Calculated properties

At the PBEsol level, In2GaSb2As in P3m1 (remark: without LO-TO splitting) shows a highest optical phonon frequency at Γ of 236 cm^-1.

At the PBEsol level, HfZrN in P3m1 shows a resistivity ρ at 300 K of 55.5 micro-ohm cm.

At the HSE06 level, Ga₇N₃SbAs₃ in #146 shows a cell volume per atom of 17.6 Å^3/atom.

At the r²SCAN level, ZnAuSrSi₂ in #119 shows a cell volume per atom of 19.3 Å^3/atom.

According to r²SCAN, Ga₂NiFe₅ in #139 has a formation enthalpy of -0.14 eV atom⁻¹.

According to HISS, B₄P₂NSb in #115 (remark: without LO-TO splitting) has a highest optical phonon frequency at Γ of 907 cm^-1.

At the r²SCAN+D3(BJ)-ATM level, MoKCs₂BrF₅ in #107 (+3% biaxial strain in (001), no Poisson relaxation) shows a magnetization M of 0.30 Bohr magnetons per atom.

At the HSE12 level, ordered Cd₀.₇₅Hg₀.₂₅Te in #160 (at a pressure of 1 GPa) shows a cell volume per atom of 34.3 Å^3/atom.

According to PET-OMat-S (machine-learned potential), Al₂CdW in #139 has a frequency of the highest optical mode at Γ in the computed cell of 329.9 cm^-1.

According to PET-MAD-S 1.6 (machine-learned potential), PdKCsCl₄ in #47 (under biaxial strain of +1.5% in the (001) plane) has a cell volume per atom of 33.8 Å^3/atom.

According to rMS-RPBEl, thallous nitrate (TlNO₃) in #160 (remark: doubtful) has a hole effective mass (harmonic mean over directions) of 4.657 m_0.

At the r²SCAN level, PtHfS₃Se in #8 (remark: doubtful) shows a hole effective mass (harmonic mean over directions) of 0.472 m_0.